[r2SCAN meta-GGA] AlN in P63mc, wurtzite structure, in shear on (11-20) along [0001], other stresses relaxed: E_strain at shear strain γ = 21% = 170.4 meV/atom, E_strain at shear strain γ = 24.5% = 227.2 meV/atom
[r2SCAN meta-GGA] Si in Fd-3m, ordered alloy with As on 1 of 16 Si sites, neutral Si15As cell of symmetry F-43m, in shear on (111) along [11-2], other stresses relaxed: E_strain at shear strain γ = 21% = 91.0 meV/atom, E_strain at shear strain γ = 24.5% = 123.3 meV/atom, E_strain at shear strain γ = 28% = 158.8 meV/atom, E_strain at shear strain γ = 31.5% = 196.4 meV/atom, E_strain at shear strain γ = 35% = 235.5 meV/atom, E_strain at shear strain γ = 36.7% = 254.6 meV/atom